First-principles data

[OFR2] V-Mo compound V3Mo2 [No. 166]: density of states within about 0.2 eV of the Fermi level = 0.864 states/eV per atom
[r2SCAN+rVV10] NbSnPtTe6 (niobium tin platinum telluride) [No. 146], +1% biaxial strain parallel to (0001) (remark: doubtful): density of states within about 0.2 eV of the Fermi level = 0.437 states/eV per atom
[DFT-PBEsol] MgYRh2Si2 [P-3m1] (remark: without LO-TO splitting): highest zone-center phonon frequency = 373 cm⁻¹
[SevenNet-0 (machine-learned potential)] Cu-In-Bi compound CuIn2Bi [No. 160]: lowest optical phonon at the zone centre (negative if imaginary) = 48.88 cm⁻¹